Simulation summary

Q: What does DFT (PBEsol) give for the (001) facet of Ti-Rh compound Ti₂Rh (No. 63) (4.3 Å thin film)?
A: The surface energy per unit area is 2.0 J m⁻².

Task: estimate the DFT (PBEsol) result for the (010) facet of RhPtGe₂ (rhodium platinum germanide) (No. 31) (11.1 Å thin film).
Answer: surface energy per unit area 2.1 J m⁻²

Q: What does DFT (PBEsol) give for the (010) facet of LiCdInSe₃ (lithium cadmium indium selenide) (No. 8) (6.3 Å thin film)?
A: The surface energy per unit area is 0.4 J m⁻².

Task: estimate the PET-OMat-S (machine-learned potential) result for the (101) surface of Ti3Nb2Ru5 (P4/mmm) (12.0 Å film).
Answer: surface energy per unit area 2.6 J m⁻²